Simulation summary

aluminum nitride AlN, C dopant on a N site complexed with a Ca dopant on an Al site, charge -1, spin 1/2, about C3v symmetry, nucleus: Al with 4 N at 1.87 to 1.89 Å, 4.16 Å from the atom with the most spin, mean of 6 alike
functional: DD-PBE0 on HSE06 geometries
remark: the sign means little, as η is near 1
quadrupole coupling constant C_Q(²⁷Al): 1.45 MHz

α-Al2O3, Hf dopant on an Al site complexed with a Mg dopant on an Al site, charge +1, spin 1/2, about C1 symmetry, nucleus: Al with 6 O at 1.81 to 2.00 Å, 1.84 Å from the atom with the most spin
functional: DD-PBE0 on HSE06 geometries
quadrupole coupling constant C_Q(²⁷Al): -3.34 MHz
net spin within the atom's Voronoi cell: -0.010 electrons